Calculations on a Cl atom (in Cl3Hf; bonded to Hf, and to Al of the surface; Cl-Hf 2.67 Å, Cl-surface Al 2.30 Å) of the adsorbed product of the step HfCl4 → HfCl3* + Cl* on bare alpha-Al2O3 (0001) (coverage = 0.73/nm2) with PBEsol ΔSCF on r2SCAN+rVV10 geometries (remark: its lab check passed, but had no case like this; the product may have lower forms) yield a Cl 2p3/2 BE (vs. E_vac of the adsorbate-free surface, one-point calibration to experiment) of 204.23 eV.
Calculations on thin melt-quenched SiO2 liner on bcc Mo(211) (film areal density 39×10¹⁴ cm⁻², averaged over 2 structural models, A = 146 Å²) with LAK + Boltzmann transport (remark: the same calculation in r2SCAN missed its lab check; a learned potential made the layer) yield a degree of diffuse electron scattering, 1 - p (0 when purely specular) of 0.724, a dρ/d(1/t) per surface in the thick-film limit, averaged over transport directions of 8.59 μΩ cm nm, a (ρ_film − ρ0)·t/2 for a thick film with two identical surfaces, j ∥ [1-1-1] of 7.68 μΩ cm nm and a (ρ_film − ρ0)·t/2 for a thick film with two identical surfaces, j ∥ [01-1] of 9.49 μΩ cm nm.
Calculations on polar orthorhombic (Pca21) ZrO2 with Ti on 18.8% of the cation sites (σ = 0, Zr26Ti6O64 SQS (one configuration), homogeneous P reversal through Pbcm, O anions traversing the metal planes) with r2SCAN+rVV10 yield a volume per cation at the transition state of 32.19 Å³ and a computed electronic band gap (at the transition state) of 3.29 eV.
Calculations on antipolar orthorhombic (Pbca) HfO2 with Al on 6.25% of the cation sites and compensating vacancies on 1.56% of the O sites (clamped to the polar phase's (111) plane at 0% biaxial strain, in its own lowest orientation, one quasi-random Hf30Al2O63 cell) with r2SCAN+rVV10 yield an effective coordination of Al atoms of 5.7, a mean Al bond length of 1.961 Å, an effective coordination of Hf atoms of 6.7, a mean Hf bond length of 2.126 Å, an effective coordination of O atoms of 3.4 and a mean O bond length of 2.113 Å.
With r2SCAN+rVV10//rev-vdW-DF2, we obtain for Al(CH3)3Cl* dissociation to Al(CH3)3* + Cl* at the (110) surface of tungsten (remark: the same calculation in rev-vdW-DF2 missed its lab check; a bond is so stretched that an adsorbate may be little more than its pieces; the barrier may be far too high, as the path may not begin at the reactant's lowest pose; further bonds break past the saddle) an ETS − EIS, with the adsorbed reactant as initial state of 1.65 eV.
With optB88-vdW//rev-vdW-DF2, we obtain for a C5H4C2H5 adsorbate layer on the cobalt (0001) surface (surface cell area 1.33 nm²) (remark: not checked against measurements; at best metastable in rev-vdW-DF2; a forced packing, past saturation) an E_form per adsorbate (mean, 4.5 nm⁻², reference states CH4(g), H2(g)) of 6.72 eV.
Calculations on the reaction 1/2 F2(g) → F(surface) on clean TiN(100) surface after uptake of 2.8 F atoms/nm² (0.71 nm² surface cell) with rev-vdW-DF2//r2SCAN+rVV10 (remark: not checked against measurements) yield a mean reaction energy between zero coverage and this coverage of -4.28 eV and a mean reaction energy between 1.4 nm⁻² and this coverage of -4.24 eV.
With BEEF-vdW on rescaled rev-vdW-DF2 geometries, we obtain for the CoSi(100) slab with one Sn atom substituted at the Si site 3.0 Å below its Co/Si-terminated surface (remark: the same calculation in rev-vdW-DF2 missed its lab check on pure metals; the clean slab may be magnetic) a ΔE_sub for host + α-Sn(s) → Sn-substituted host + Si(s) of 2.45 eV.